Calculated properties

Formula  Space group  Functional  Result
trigonal C2Ga2Mn3V  P3m1  r2SCAN  mean Bader basin volume (V) 9.3 Å³; mean Bader basin volume (Mn) 9.9 Å³; mean Bader basin volume (Ga) 16.8 Å³; mean Bader basin volume (C) 9.8 Å³
monoclinic Cl6FeU  C2/m  HSE06  computed band gap 3.13 eV